Simulation summary

r²SCAN gives orthorhombic Ba4Pd4H [Pmm2, #25] (no spin) an E_form of -0.50 eV atom⁻¹.
r²SCAN predicts that orthorhombic TiMoAl2Si2 [Amm2, #38] has a mean formation energy of a set of vacancies of 0.78 eV.